Computed values

Calculations on SiH2F2 in P21/c with r2SCAN+D4 yield a calculated minimum vertical gap between the valence and conduction bands of 7.18 eV.